Calculated properties

compound, case, theory, remark, result
amorphous In-Ga-Zn oxide (In:Ga:Zn = 5:1:6), "In atom (neighbours O at 2.05, 2.11, 2.15, 2.18 and 2.40 Å; nearest metal In at 2.99 Å; 2.79 Å from the defect) at an O vacancy holding two H (charge +1; as two H on metals; the missing O was bonded to 2 In and 1 Ga; nearest metals Ga at 1.7 Å, In at 2.1 Å, Zn at 3.1 Å, In at 3.3 Å and Zn at 3.3 Å)", DFT-r2SCAN, a learned potential made the glass; the structure isn't a minimum in HSE06; this method's Ga and In couplings were 30 to 70% too small in two measured radicals; the isotropic part lacks core polarization; this form is never the stable one in HSE06, isotropic part of the ¹¹⁵In hyperfine tensor -47.8 MHz; principal value of A(¹¹⁵In) with the smallest magnitude -46.0 MHz; intermediate-magnitude principal value of the ¹¹⁵In hyperfine tensor -47.1 MHz; largest-magnitude eigenvalue of the In-115 hyperfine matrix -50.4 MHz
HfCl4 adsorbed at the bare (100) facet of NiO, "adsorbed without dissociation, 0.73/nm²", r²SCAN+rVV10, no Hubbard U, deformation energy of the substrate 0.79 eV; ΔE_def of the adsorbate 2.59 eV; interaction energy of the deformed adsorbate and surface -6.34 eV; nonlocal correlation contribution to the adsorption energy (dispersion) -0.70 eV; zero-point vibrational energy difference upon adsorption 0.03 eV; highest harmonic wavenumber of the adsorbate 332 1/cm